First-principles data

| Crystal | Symmetry | Theory | V/N [Å^3/atom] |
|---|---|---|---|
| H3 Li1 N2 W1 | P-6m2, hexagonal | vdW-DF3-opt2 | 9 |